First-principles data

Task: estimate the PET-MAD-S 1.6 (machine-learned potential) result for the titanium vanadium nitride Ti₃V₂N₅ (R3̄m, no. 166).
Answer: volume per atom 9.2 Å³ per atom

Q: What does PET-OMAD-S (machine-learned potential) give for the bismuth bromide Bi₇Br₃ (C2/m, no. 12) (external pressure of 3 GPa)?
A: The volume per atom is 29.3 Å³ per atom.

Task: estimate the r²SCAN result for NbW₂CN₂ (P3m1, no. 156) (external pressure of 8 GPa).
Answer: volume per atom 12.2 Å³ per atom

Q: What does SevenNet-l3i5 (machine-learned potential) give for CuGaAl (Fmmm) (+3% biaxial strain in the (001) plane) (remark: doubtful: it relaxed to a cell whose proportions differ from the given one's by over 8%)?
A: The volume per atom is 15.7 Å³ per atom.

Task: estimate the PBEsol result for Ru₂NiAg intermetallic (R3̄m, no. 166).
Answer: volume per atom 13.5 Å³ per atom

Task: estimate the rev-vdW-DF2 result for SnSi₂O₆ (C2, no. 5) (uniaxially strained by -2% along [001]).
Answer: volume per atom 13.7 Å³ per atom

Q: What does PBE give for the scandium cadmium indium oxide ScCdInO₄ (Imma, no. 74) (uniaxially strained by -3% along [100])?
A: The volume per atom is 13.8 Å³ per atom.

Task: estimate the GFN1-xTB (tight binding) result for the gallium aluminum phosphide GaAl₂P₃ (I4̄m2, no. 119) (+2% isotropic strain within the (100) plane).
Answer: volume per atom 22.4 Å³ per atom

Task: estimate the PBEsol result for the yttrium aluminum nitride Y₅AlN₆ (P6̄m2, no. 187).
Answer: volume per atom 15.8 Å³ per atom

Q: What does LDA give for the manganese iodide MnI₂ (C2/m, no. 12) (uniaxially strained by +3.6% along [010])?
A: The volume per atom is 31.4 Å³ per atom.

Q: What does PET-OMat-S (machine-learned potential) give for the indium gallium aluminum arsenide InGaAlAs₃ (P3m1, no. 156)?
A: The volume per atom is 25.6 Å³ per atom.

Task: estimate the r²SCAN result for Al5P3AsSb (R3m).
Answer: volume per atom 22.6 Å³ per atom

Task: estimate the CHGNet 0.3.0+D3(BJ) (machine-learned potential) result for Al₄Te₂SeS (P3m1, no. 156) (-3% isotropic strain within the (0001) plane).
Answer: volume per atom 24.3 Å³ per atom

Q: What does PBEsol give for PtSb (P63/mmc) (started as wurtzite)?
A: The volume per atom is 24.3 Å³ per atom.

Q: What does GFN1-xTB (tight binding) give for B₅N₃As₂ (R3m, no. 160)?
A: The volume per atom is 8.8 Å³ per atom.

Task: estimate the PET-OMat-S (machine-learned potential) result for SnGeSi (Cm, no. 8) (+2.4% isotropic strain within the (100) plane).
Answer: volume per atom 27.3 Å³ per atom